Simulation summary

We ran rev-vdW-DF2 on SiClCH3 adsorbed on Si-terminated ZrSi2(021) (axes c < a < b) (remark: this method missed its lab check) and found that its formation energy ΔE$_{f}$ with respect to gaseous CH$_{4}$, SiH$_{4}$, HCl and H$_{2}$ is -1.53 eV.
We ran HSE06-D3(BJ) on r2SCAN+rVV10 geometries on a single H$_{2}$S molecule on a free-standing h-BN monolayer with a pore formed by removing one six-membered ring and passivating each of the 6 edge atoms with one H (remark: r2SCAN+rVV10 missed its lab check on the few such cases measured; partly strain, at r2SCAN+rVV10's lattice constant) and found that its energy of the penetration transition state with respect to the free gas is 2.16 eV and its E$_{a}$ for membrane permeation (from the physisorbed state) is 2.37 eV.
When (Zn, Ta)-codoped GaN in the rocksalt structure (8.33% and 4.17% of cation sites, respectively) (stress-free, one quasi-random Ga42Zn4Ta2N48 cell) is calculated with HSE06 on r2SCAN+rVV10 geometries (remark: the same calculation in r2SCAN+rVV10 missed its lab check), the energy above the wurtzite phase is 847.3 meV per formula unit.
When dissociation of adsorbed SiH$_{3}$CH$_{2}$CHCH$_{2}$ into adsorbed SiH$_{2}$CH$_{2}$CHCH$_{2}$ and an adsorbed H atom on Si-terminated MnP-type RhSi(011) (axes b < a < c) is calculated with harmonic transition-state theory on RPBE//rev-vdW-DF2 (remark: it probably has a faster way to split; the saddle is mainly another motion than the bond's breaking), the log10 k$_{fwd}$ (s⁻¹) at 200 °C is 8.8, the log10 k$_{fwd}$ (s⁻¹) at 300 °C is 9.5, the log10 k$_{fwd}$ (s⁻¹) at 400 °C is 9.9, the log10(k$_{rev}$/s⁻¹) at 300 °C, per site at unit coverages is 3.9 and the log10 γ at 300 °C, γ = reaction probability per gas-surface collision is -8.5.
When O3 adsorbed on bare C54-TiSi2(001) (coverage 0.64 per nm², reacted: split into 3 × O (on Si and Ti), 2 O-O bonds opened) is calculated with optB88-vdW (remark: not checked against measurements; may include a relaxation of the slab itself; the thin slab distorts; the surface is metastable, as it has a lower form), the energy of reactive adsorption from the gas phase, negative for exothermic adsorption is -14.41 eV.
When the reaction CF$_{3}$CF=CH$_{2}$(g) + e⁻ → CF$_{3}$CCH$_{2}$⁻(g) + F(g) (parent molecule: 2,3,3,3-tetrafluoropropene) is calculated with B2GP-PLYP-D3(BJ)//ωB97X-D3(BJ) (remark: not checked against measurements), the thermochemical reaction threshold ΔE(0 K) is 3.34 eV.
We ran r2SCAN-D4/SMD//B3LYP-D4 with no outer waters on the formation of [Pt(C$_{2}$H$_{3}$O$_{2}$)(H$_{2}$O)$_{3}$]⁺ from [Pt(H$_{2}$O)$_{4}$]²⁺ and C$_{2}$H$_{3}$O$_{2}$⁻ with release of H$_{2}$O in aqueous solution (ligand, in any protonation state: acetate) (remark: the same calculation in ωB97M-V/SMD missed its lab check; the method's mean absolute error on like measurements is 8.8 log units) and found that its log K for binding at 25 °C is 18.0.
When Na single atom on pristine GaSe monolayer, free-standing (where it lands, in a periodic sheet of 64 atoms) is calculated with r2SCAN+rVV10 (remark: the spin state depends on the k-mesh), the E$_{HOMO}$ vs. vacuum level on the side with the atom is -2.91 eV and the energy of the lowest unoccupied state referenced to the atom-side vacuum level is -2.75 eV.
We ran DD-PBE0 on r2SCAN geometries on one excess Bi atom in organosilicate low-k dielectric (SiCOH) with 1/4 of bridges as CH$_{2}$ (charge +3, Fermi level at mid-gap, mean over cells' lowest sites) (remark: not checked against measurements; the glass is a bond-switching model) and found that its dissolution energy with respect to a free Bi atom is 6.00 eV.
When P on Si's site next to interstitial H in HfSiO4 (I41/amd) (in its lowest form at each charge) is calculated with DD-r2SCAN (remark: the pair may not be bound; not checked against measurements), the minimum principal component of the elastic dipole tensor, charge state +2, Fermi level at the valence band maximum (positive for expansion) is -1.8 eV, the middle principal elastic dipole moment at charge +2, Fermi level at VBM (sign convention: positive expands the crystal) is -0.5 eV and the largest eigenvalue of the defect force-dipole tensor at charge +2, with the Fermi level at the valence band edge (positive when the defect expands the lattice) is 5.6 eV.
When Ga migration by the interstitial mechanism in cubic Y2O3 (Ia-3) (path: the lowest for long-range travel, charge +1) is calculated with DFT (r2SCAN) (remark: not checked against measurements), the migration energy barrier is 0.53 eV.
When Ti$_{Hf}$ in ZrHfO$_{4}$ (Pc) (polar orthorhombic phase, Hf and Zr in alternate (001) planes, charge -1, spin 1/2, about C1 symmetry, nucleus: Zr with 7 O at 2.05 to 2.25 Å, 3.42 Å from the atom with the most spin) is calculated with hybrid DFT (HSE06) (remark: not checked against measurements), the ⁹¹Zr quadrupole coupling constant C$_{Q}$ is -15.8 MHz and the electric field gradient asymmetry parameter is 0.83.
When ZnO (P63mc) with Mo on 2.08% of the Zn sites (8.8×10²⁰ cm⁻³) (periodic array of neutral dopants, at the undoped r2SCAN lattice, no spin-orbit coupling) is calculated with DFT (r2SCAN) (remark: not checked against measurements), the Mo contribution to the conduction band minimum is 1.3 % and the CB edge exchange splitting (minority spin minus majority spin) is 0.021 eV.
We ran hybrid DFT (HSE06) on Hf on Se's site in free-standing monolayer 2H-WSe2 (remark: not checked against measurements) and found that its formation energy when neutral (from hcp Hf and solid Se) is 3.03 eV.
We ran r2SCAN+rVV10//rev-vdW-DF2 on the reaction CH2NH2* → CH2* + NH2* on Si-terminated TiSi(210) (axes b < c < a) (remark: the same calculation in rev-vdW-DF2 missed its lab check) and found that its activation barrier relative to the adsorbed reactant is 1.09 eV.
We ran PBEsol on r2SCAN geometries on Cu$_{C}$ in TiC (Fm-3m) (rich limits set by the pure elements or spontaneous vacancies, ignoring other compounds) (remark: not checked against measurements) and found that its Cu impurity formation energy in the Ti-rich limit, referenced to bulk Cu is 2.60 eV and its Cu impurity formation energy in the C-rich limit, referenced to bulk Cu is 3.27 eV.
When a C atom (bonded to H, 2 C and Co; one of 2 alike) of intact adsorbed CoCp(CO)2 on bare (100) face of TiN (coverage 0.86 per nm²) is calculated with r2SCAN+rVV10 (remark: partly dissociated, with a bond stretched by over 18%), the r(C-H) is 1.08 Å, the shortest C–C bond is 1.42 Å, the upper end of the C–C bond-length range is 1.44 Å, the r(C-Co) is 2.23 Å and the height along the surface normal, measured from the adsorbate-free slab's topmost heavy atom is 3.6 Å.
We ran r2SCAN+rVV10 on a silicon dangling bond with three oxygen back bonds near the interface between SiO$_{2}$ and Si(001) (model 2) (2.6 Å into the amorphous SiO2 from interface 1, total charge 0, reaction: Si-H + HCl → Si-Cl + H2) (remark: one path at one site in one model; not checked against measurements) and found that its reactant-state energy measured from the neutral passivated site and a gas-phase HCl molecule at infinite separation is -0.29 eV, its transition-state energy relative to the isolated neutral passivated site and gas-phase HCl is 1.65 eV, its ΔE of the final state (reference: passivated site alone at q = 0 and free HCl) is -0.72 eV and its asymptotic reaction energy (separated reactants to separated products) is -0.61 eV.
We ran DFT (r2SCAN) on an unsupported Ø 0.65 nm nanowire with [001] axial orientation, made of Al$_{2}$Cu (I4/mcm) (11 atoms per repeat, as Al7Cu4) (remark: not checked against measurements; partly reconstructed from the ideal cut) and found that its formation energy per atom relative to the bulk compound at 0 K (chemical potential of excess atoms taken from copper metal) is 0.814 eV atom⁻¹ and its 0 K surface excess energy per nominal area with a metallic Cu reservoir for off-stoichiometric atoms is 1.47 J/m^2.
When MoO2I2 adsorbed on Mo(110) precovered with 8.9 C per nm² (1.12 nm² cell) is calculated with rev-vdW-DF2 (remark: this method missed its lab check on clean surfaces; the surface itself rearranges; the layer rearranges into a higher form than its reference, and a lower one may exist; it may split as it lands; the layer has a lower arrangement that the search missed; may include a further rebuilding of the surface), the E$_{ads}$ (negative if bound) is -6.85 eV.
We ran HSE06 on r2SCAN geometries on an O atom (bonded to 2 In and 2 Zn; 3.21 Å from the defect) at interstitial H (charge +1; as a hydroxyl; nearest metals Ga at 2.4 Å, In at 2.5 Å, Zn at 2.6 Å, In at 2.6 Å and Zn at 3.0 Å) in amorphous 2:1:1 indium-gallium-zinc oxide (remark: such values missed their lab check; a learned potential made the glass) and found that its C_Q(¹⁷O) is -1.12 MHz.
When rock salt AlN with Zn on 8.33% of the cation sites and Ta on 4.17% of the cation sites (stress-free, one quasi-random Al42Zn4Ta2N48 cell) is calculated with DFT (PBEsol) (remark: the same calculation in r2SCAN+rVV10 missed its lab check), the energy above the wurtzite phase is 246.6 meV per formula unit.
We ran LAK + Landauer transport on P at the Σ7 (21-30)[0001] symmetric tilt grain boundary in hcp Ru (substituting for Ru, 1.64 solute atoms per nm²) (remark: the same calculation in r2SCAN missed its lab check on pure metals' clean boundaries; the solute changed the boundary's structure; may not be converged) and found that its increase in resistance-area product over the clean boundary is 0.121 fΩ m², its resistance–area product (RA) is 0.699 fΩ m², its average probability of electron reflection is 50.7 % and its G/A (Landauer) is 0.7250 ×10¹⁵ S/m².
When the reaction TiCl4* + AlCl2* → AlCl3* + TiCl3* on Al-terminated Al3Ti(110) is calculated with rev-vdW-DF2 (remark: this method missed its lab check), the transition-state energy relative to the separately adsorbed reactants is 0.38 eV.